the reaction Ru(C2H5)Cp(CO)2* → Ru(cyclo[CCHCHCHCH])(C2H5)(CO)2* + H* on Ru(0001) precovered with 10.1 O per nm² (1.59 nm² cell) was studied in harmonic transition-state theory on r2SCAN+rVV10//rev-vdW-DF2 (remark: the same calculation in rev-vdW-DF2 missed its lab check on clean surfaces' barriers; any barrier to entering the layer is left out; may be too fast, as any rise to the separated fragments isn't counted), where its log10 of the probability of reaction per impinging gas molecule at 300 °C, provided the layer does not block it equals -1.9.
the reaction BH3* → BH2* + H* on Mo(110) precovered with 8.9 Cl per nm² (1.12 nm² cell) was studied in harmonic transition-state theory on r2SCAN+rVV10//rev-vdW-DF2 (remark: the same calculation in rev-vdW-DF2 missed its lab check on clean surfaces' barriers; any barrier to entering the layer is left out), where its log10 of the probability of reaction per impinging gas molecule at 300 °C, provided the layer does not block it equals 0.0.
the reaction HCOOH* → HCOO* + H* on Rh(111) precovered with 9.9 CO per nm² (1.01 nm² cell) was studied in harmonic transition-state theory on RPBE//rev-vdW-DF2 (remark: the barrier may be too high, as the path starts above the reactants' lowest state; any barrier to entering the layer is left out), where its log10 of the probability of reaction per impinging gas molecule at 300 °C, provided the layer does not block it equals -15.4.